First-principles data

Q: What does r2SCAN give for Ni vacancy in Al3Ni (Pnma) (remark: this method missed its lab check on diffusion in compounds)?
A: The migration barrier (along b) is 2.40 eV and the activation energy of diffusion, formation plus migration (along b, stoichiometric crystal at 300 °C) is 3.53 eV.

Q: What does B3LYP-D4/C-PCM with no outer waters give for [La(HO2)3(H2O)3](aq) (roughly tricapped trigonal prismatic, singlet, ligand bound by 3 O and 3 OH, protonated at coordinated O ×3; ligand, in any protonation state: peroxide)?
A: The highest harmonic wavenumber is 3840 cm-1.

Q: What does PBEsol ΔSCF on r²SCAN+rVV10 geometries give for an O atom (in CH2O; bonded to C, and to Si of the surface; accepting an H bond from N) of reacted HCHO (turned into CH4NO (with NH2 from the slab, on Si)) on (0001) face of beta-Si3N4 bearing 6.0 NH2 and 6.0 NH species per square nanometre (at a coverage of 0.67/nm²) (remark: not checked against measurements; other products may be lower)?
A: The core-level O 1s binding-energy shift (relative to O bonded to C in gaseous HCHO) is -3.97 eV.

Q: What does r2SCAN give for an extra F atom in amorphous Ti37Al27C36 (in one cell, at the most stable site, with nearby atoms Al 1.82, Ti 2.12, Ti 2.16 Å away) (remark: a learned potential made the glass)?
A: The vibrational frequency of F in the fixed host (lowest of three modes) is 218 cm⁻¹, the vibrational frequency of F in the fixed host (middle of three modes) is 282 cm⁻¹ and the vibrational frequency of F in the fixed host (highest of three modes) is 423 cm⁻¹.

Task: estimate the rev-vdW-DF2 result for the reaction Ni(tmeda)Cl2* → Ni(CH3N(CH2)CH2CH2N(CH3)CH3)Cl2* + H* on Ni/Si-terminated NiSi(111) precovered with 2.6 Si per nm² (1.54 nm² cell, tmeda: tetramethylethylenediamine) (remark: this method missed its lab check on clean surfaces' barriers).
Answer: energy of the transition state relative to the gas-phase reactant 0.07 eV

Q: What does RPBE + Boltzmann transport give for C40 vanadium disilicide (remark: the same calculation in r2SCAN missed its lab check)?
A: The phonon-limited resistivity at 373 K (along a) is 88.4 μΩ cm, the phonon-limited resistivity at 373 K (along c) is 46.6 μΩ cm and the phonon-limited resistivity at 373 K (averaged over directions) is 68.1 μΩ cm.

Task: estimate the r2SCAN result for an O atom (bonded to 2 Ga and 2 Zn; 2.97 Å from the defect) at an O vacancy holding two H (charge 0; as two H on metals; the missing O was bonded to 1 In, 1 Ga and 2 Zn; nearest metals Zn at 1.7 Å, Ga at 1.9 Å, Zn at 2.3 Å, In at 2.4 Å and Zn at 3.5 Å) in amorphous oxide with a metal composition of In:Ga:Zn = 1:3:2 (remark: not checked against measurements; a learned potential made the glass; with the core hole its sign may differ).
Answer: initial-state O 1s binding-energy shift (relative to its element's mean in the defect-free film) 0.86 eV and initial-state O 1s binding-energy shift (relative to the same atom without the defect) -0.08 eV

Task: estimate the TASK on r²SCAN geometries result for GaN (P63mc) with Ge on 2.08% of the Ga sites (9.2×10²⁰ cm⁻³) (periodic array of neutral dopants, at the undoped r2SCAN lattice, no spin-orbit coupling) (remark: the same calculation in HSE06 missed its lab check).
Answer: calculated change in the band gap on doping (between the host-like band edges) -0.062 eV

Q: What does r2SCAN give for InP (F-43m) with Te on 1.56% of the P sites (3.1×10²⁰ cm⁻³) (periodic array of neutral dopants, at the undoped r2SCAN+rVV10 lattice, no spin-orbit coupling) (remark: not checked against measurements)?
A: The shift of the valence band edge on doping (aligned at the host's cores) is -0.022 eV, the spectral weight kept by the valence band edge is 99 %, the share of the valence band edge on Te is 1.1 %, the shift of the conduction band edge on doping (aligned at the host's cores) is -0.016 eV, the spectral weight kept by the conduction band edge is 99 % and the share of the conduction band edge on Te is 0.4 %.

Task: estimate the r²SCAN+rVV10 result for the Se vacancy in free-standing puckered monolayer GeSe (remark: not checked against measurements).
Answer: formation energy when neutral (from solid Se) 1.94 eV, formation energy when neutral (Ge-rich) 1.77 eV and formation energy when neutral (Se-rich) 1.94 eV

Task: estimate the RPBE on rescaled r²SCAN geometries result for the V_Au–H complex in cubic purple plague (AuAl2) (Fm-3m) (hydrogen absorbed from gaseous H2 at a site bordered by 4 Al, counting the cost of creating the vacancy by moving one Au to its elemental phase) (remark: not checked against measurements).
Answer: solution energy (without zero-point energy) 2.95 eV and solution energy (with zero-point energy from r2SCAN) 2.91 eV

Task: estimate the HSE06 result for a Ni atom occupying a Si lattice site (Ni_Si) in 4H-silicon carbide (P6_3mc) (at the h site of Si, total magnetic moment 3 μ_B for q = -1 and 2 μ_B for q = -2) (remark: such values missed their lab check).
Answer: emission width at 0 K (electron capture at charge -1) 0.37 eV and emission width at 0 K (hole capture at charge -2) 0.36 eV

Task: estimate the PBEsol ΔSCF on r²SCAN+rVV10 geometries result for a C atom (bonded to 3 H and Si; one of 3 alike) of intact adsorbed SiHMe3 on clean (110) surface of NiAl (at a coverage of 1.08/nm²) (remark: not checked against measurements; the hole is probably overscreened in this small cell).
Answer: core-level C 1s binding-energy shift (relative to C bonded to 3 H and Si in gaseous SiHMe3, after adding the adsorbate-free surface's work function) -0.73 eV

Q: What does HSE06 ΔSCF on r²SCAN geometries give for the complex formed by a Hf atom occupying a Si lattice site and the O self-interstitial (Hf_Si–O_i) in alpha-quartz silica (P3_221) (charge 0, atom: O with 1 O at 1.54 Å, 1 Si at 1.69 Å and 1 Hf at 2.14 Å, bonded to the defect's own O) (remark: such values missed their lab check)?
A: The core-level O 1s binding-energy shift (relative to the perfect crystal) is 1.66 eV.

Task: estimate the DD-PBE0 on HSE06 geometries result for the complex formed by an Al atom occupying a Zn lattice site and a vacancy on the In sublattice (Al_Zn–V_In) in monoclinic IGZO (InGaZnO4) (P2/m) (Ga and Zn ordered in rows, charge -1, spin 1/2, on the In site with 6 O at a mean 2.19 Å, about Cs symmetry, nucleus: Al with 4 O at 1.75 to 1.84 Å, part of the defect, 5.74 Å from the atom with the most spin).
Answer: quadrupole coupling eQVzz/h of ²⁷Al -2.23 MHz and net spin on the atom (in its Voronoi cell) 0.000 electrons

Q: What does detailed balance with unit sticking on r²SCAN+rVV10//rev-vdW-DF2 give for adsorbed MoO2I2 on Mo(321) (remark: the same calculation in rev-vdW-DF2 missed its lab check on binding energies)?
A: The log10 of the desorption rate constant in s⁻¹ (200 °C) is -64.3, the log10 of the desorption rate constant in s⁻¹ (300 °C) is -50.0 and the log10 of the desorption rate constant in s⁻¹ (400 °C) is -39.9.

Q: What does optB88-vdW//rev-vdW-DF2 give for CH3CH(CH)NC(CH3)NCH(CH3)CH3 on Al/Co-terminated CoAl(110) (remark: the same calculation in rev-vdW-DF2 missed its lab check; the program warned about an electronic state)?
A: The formation energy (against CH4(g), NH3(g) and H2(g)) is 5.64 eV.

Q: What does r²SCAN ΔSCF on r²SCAN+rVV10 geometries give for a Cl atom (bonded to Mo; one of 2 alike) of intact adsorbed MoO2Cl2 on NH2/NH3-terminated AlN(0001) (3:1, one adsorbate on each top Al atom) (at a coverage of 1.00/nm²) (remark: its lab check passed, but had no case like this; the slab has an unscreened polarization field; the slab's own field lowers the top's lines by roughly 0.55 eV against the substrate's; less sure, as electrons probably drifted into a level that the hole pulls down)?
A: The core-level Cl 2p3/2 binding energy (from the vacuum level of the adsorbate-free surface, calibrated to one measured line) is 202.85 eV.

Task: estimate the PBEsol result for RP-structured Sr2TiO4 (I4/mmm film, (001) orientation, biaxial strain of -2%, a ≤ b along the ideal Ruddlesden-Popper axes) (remark: not checked against measurements).
Answer: lattice constant a 3.795 Å, lattice constant b 3.795 Å, lattice constant c 12.670 Å, volume per formula unit 91.22 Å³ and mean bond angle at the anions that join octahedra 180.0 degrees

Q: What does RPBE//rev-vdW-DF2 give for the reaction SiCl2CH3* → SiClCH3* + Cl* on Si-terminated NbSi2(10-12) (remark: not checked against measurements)?
A: The reaction energy (each species adsorbed separately) is -0.38 eV.

Task: estimate the PBEsol on r²SCAN+rVV10 geometries result for a shorted parallel-plate capacitor made of (0001)-oriented WZ Zn0.67Mg0.33O and (111)-oriented, tantalum-terminated TaN electrodes (8-cation-layer film, minority cations ordered in zigzag chains, rocksalt TaN electrodes strained to the film lattice, monodomain) (remark: the same calculation in r2SCAN+rVV10 missed its lab check; an interface reacted; carriers spilled into the film in r2SCAN+rVV10, so barriers and fields reflect a pinned band edge, not the interface; includes any change in the interface's bonding).
Answer: change in the electron barrier on polarization switching (pointing away from the electrode minus toward it) 0.42 eV

Q: What does r2SCAN give for an interstitial N2 molecule in amorphous In-Ga-Zn oxide (In:Ga:Zn = 3:1:1) (located by a void, where at net charge 0 it sits as N2 in molecular form, one N free of metal bonds and the other forming a 2.59 Å In–N bond, electron chemical potential at the CBM, referred to gaseous N2) (remark: a learned potential made the glass; not checked against measurements; without dispersion; one site in one model)?
A: The formation energy (charge 0) is 1.34 eV.

Task: estimate the HSE06-D3(BJ)//r²SCAN+rVV10 result for the reaction H* + H* → H2(g) (recombinative desorption) at neighbouring atoms of two dimers in one row (Si-H and Si-H) on otherwise clean Si(001)-2×1, with one Sn atom just under the site (2.36 nm² cell) (remark: r2SCAN+rVV10 missed its lab check on barriers).
Answer: activation barrier 1.94 eV and reverse barrier (from the adsorbed products) 0.29 eV

Q: What does rev-vdW-DF2 with spin-orbit coupling give for a 3-layer stack of H-MoTe2 in AbA BcB AbA stacking (sites lettered from the bottom, anions in capitals, doped by two symmetric gates, carriers at 300 K, atoms held fixed, steps are vacuum above minus below, each extrapolated to the plane midway between the outermost atoms) (remark: the same calculation in r2SCAN+rVV10 missed its lab check)?
A: The electrostatic potential step with 3×10¹³ holes per cm² is 0.0 mV, the electrostatic potential step with 1×10¹³ holes per cm² is 0.0 mV, the electrostatic potential step with 0.3×10¹³ holes per cm² is 0.0 mV, the electrostatic potential step with no carriers is 0.0 mV, the electrostatic potential step with 0.3×10¹³ electrons per cm² is 0.0 mV and the electrostatic potential step with 1×10¹³ electrons per cm² is 0.0 mV.

Task: estimate the r²SCAN on r²SCAN+rVV10 geometries result for an O atom (bonded to H and C, and to Ti of the surface) of intact adsorbed MeOH on bare C54-TiSi2(001) (coverage 0.64 per nm²) (remark: the thin slab distorts; the surface is metastable, as it has a lower form).
Answer: Bader charge of O (ground state) -1.25 e, Bader charge of O (with the core hole, counting its charge) -0.86 e and adsorbate's gain of Bader electrons with the core hole (which overstates the charge transfer) 0.51

Task: estimate the HSE06 on r²SCAN+rVV10 geometries result for gadolinium-doped zinc blende AlN, 8.33 at.% on the cation sublattice (unstressed, disorder represented by a single Al44Gd4N48 quasirandom cell) (remark: not checked against measurements).
Answer: energy relative to the wurtzite phase 60.7 meV per formula unit

Task: estimate the r²SCAN ΔSCF on r²SCAN+rVV10 geometries result for an I atom (bonded to Si) of intact adsorbed SiH2I2 on clean α-Al2O3(0001) (at a coverage of 0.73/nm²) (remark: not checked against measurements; at best metastable, as a reacted form is lower).
Answer: core-level I 3d5/2 binding-energy shift (relative to I bonded to Si in gaseous SiH2I2) -1.36 eV, initial-state part of the I 3d5/2 shift (relative to I bonded to Si in gaseous SiH2I2) -0.33 eV and final-state (screening) part of the I 3d5/2 shift (relative to I bonded to Si in gaseous SiH2I2) -1.03 eV

Q: What does LC-ωPBE-D3(BJ)/SMD//B3LYP-D4 with no outer waters and a literature proton hydration energy give for the aqueous equilibrium C2H7NO ⇌ C2H6NO⁻ + H⁺ (ligand, in any protonation state: ethanolamine) (remark: the same calculation in ωB97M-V/SMD missed its lab check; the method's mean absolute error on like measurements is 3.8 log units)?
A: The pKa at 25 °C is 26.7.

Q: What does rev-vdW-DF2 give for the CoSi(100) slab with one H atom substituted at the Si site 0.6 Å below its Co/Si-terminated surface (H sits at the side of the vacancy, whose formation is included)?
A: The height of H above the clean surface's top atoms is 0.06 Å, the displacement of H from the lattice site is 1.39 Å, the distance from H to the nearest Co is 1.61 Å, the Bader charge of H is -0.23 e and the largest displacement of a host atom is 0.08 Å.

Q: What does rev-vdW-DF2 give for one Cd atom on free-standing monolayer 1H-TaS2 with two S vacancies, one in each face and as close as they can be (at the transition state for passing through)?
A: The distance from the sheet's mid-plane is 0.04 Å, the Bader charge of Cd is -0.13 e, the Hirshfeld moment of Cd is 0.00 μB, the net spin moment is 0 μB, the shortest Cd-Ta distance is 2.61 Å and the deformation energy of the sheet is 1.80 eV.

Task: estimate the r²SCAN+rVV10 result for the perovskite compound BaZrO3 ((110) film at +2% biaxial strain, space group Ibam) (remark: not checked against measurements).
Answer: share of O in the valence band edge 0.99, share of Zr in the conduction band edge 0.88 and share of Ba in the conduction band edge 0.08

Task: estimate the r2SCAN result for an In atom (bonded to 6 O; 3.99 Å from the defect) at an O vacancy (charge +2; the missing O was bonded to 1 In, 2 Ga and 1 Zn; nearest metals Zn at 2.0 Å, In at 2.1 Å, Ga at 2.2 Å, Ga at 2.3 Å and In at 3.7 Å) in amorphous oxide with a metal composition of In:Ga:Zn = 3:1:2 (remark: not checked against measurements; a learned potential made the glass; includes a lasting rearrangement of the glass; without the cell's charged background, about 0.2 eV higher per unit of positive charge; with the core hole its sign may differ).
Answer: initial-state In 1s binding-energy shift (relative to its element's mean in the defect-free film) -0.24 eV and initial-state In 1s binding-energy shift (relative to the same atom without the defect) 0.15 eV